SevenNet-l3i5 (machine-learned potential) run on InOCl, 2D sheet, +2.4% in-plane biaxial strain finished: energy difference ΔE with respect to the unstrained lattice = 9.667 meV atom⁻¹, average in-plane stress σ2D (+ tensile, − compressive) = 2.496 N/m
DFT-PBE run on Ni₂GeSi (Pmm2) finished: ΔEf = -0.26 eV/atom
PBE+rVV10L run on ZrHfN₂ (Pmmn) finished: density of electronic states g(E) within roughly 0.4 eV on either side of the Fermi level = 0.252 states/eV per atom
SevenNet-0 (machine-learned potential) run on rutile NbO₂ (P4₂/mnm), at a pressure of 6 GPa finished: relative enthalpy ΔH (vs. fluorite phase) = -77.70 meV atom⁻¹
r²SCAN+rVV10 run on AlInCu (Fmmm) finished: density of electronic states g(E) within roughly 0.2 eV on either side of the Fermi level = 0.336 states/eV per atom
DFT-r2SCAN run on TaBiPb₂O₆ (P4/mmm) finished: computed band gap = 0.00 eV
HSE06+D3(BJ) run on Ga₃InSe₄ (P3m1), biaxial ε∥ = -2%, (0001) plane finished: computed Eg^dir = 1.856 eV
DFT-PBE run on Pb2TiZrO6 (Pmm2) finished: atomic volume = 14.4 Å³/atom
PET-OMat-S (machine-learned potential) run on monoclinic InSe (C2/m) (remark: doubtful: it includes the strain energy of another functional's geometry) finished: ΔEf = -0.47 eV/atom [experimental value: InSe (phase not stated): formation enthalpy = -118 kJ/mol (powder, 298.15 K, uncertainty 13 kJ/mol, auxiliary data not documented, oxygen combustion calorimetry)]
EAM (force field) run on Al₅Ag₂Co (P3̄m1) (remark: doubtful: it relaxed to a cell whose proportions differ from the given one's by over 8%; without LO-TO splitting) finished: highest Γ-point phonon frequency = 285 cm⁻¹
PBE0@PBE run on AlGa₃In₂As₆ (P1) finished: computed Eg^dir = 1.528 eV
DFT-PBE run on NiPd₃Co₂Fe₂ (P2/m), ε_biax = +1.6% in the (001) plane, all other strains zero finished: density of electronic states g(E) within roughly 0.2 eV on either side of the Fermi level = 0.947 states/eV per atom, spin polarization around the Fermi energy = -69.86 %, largest single-site spin moment (m_max) = 2.995 μB, energy difference ΔE with respect to the unstrained lattice = 8.210 meV atom⁻¹, mean in-plane stress σ∥ (positive = tensile) = 6.187 GPa